Calculated properties

CsRb4I5 (Immm) by GGA-PBEsol => electron effective mass m* 0.33 m_0
ScYN2 (P-3m1) by r²SCAN => hole effective mass (harmonic mean over directions) 0.409 m_0, VRH shear modulus G 139.8 GPa, Hill Young's modulus E_H 335.8 GPa, C11 371.6 GPa, C12 98.29 GPa